{"formula": "ScVI6", "sg": "P-31m", "xc": "LDA", "net spin moment [μB per atom]": 0.25}